Calculated properties

MACE-MPA-0 (machine-learned potential) gives BaPb3Ti4O12 (I4mm) an energy of mixing from PbTiO3 and BaTiO3 in the P4mm structure of 0.348 meV/atom.